compound & case & functional & remark & mixing enthalpy ΔH_mix with respect to Ga4Te2SeS and Al4Te2SeS in the same 2D structure [meV/atom] \\
\hline
Al3Ga5Te4Se2S2 & free-standing 2D crystal & HSE06+D3(BJ) & doubtful: it includes the strain energy of another functional's geometry & -8.641 \\